Calculated properties

| Crystal | System | Functional | Closest-contact distance between adsorbate H and surface Si atoms not bonded to each other [Å] | Largest B-H bond length change upon adsorption [Å] |
|---|---|---|---|---|
| B2H6 adsorbed on α-cristobalite SiO2(101) with 4.9 F per nm² | coverage 0.61 per nm², intact | r2SCAN+rVV10 | 3.21 | 0.004 |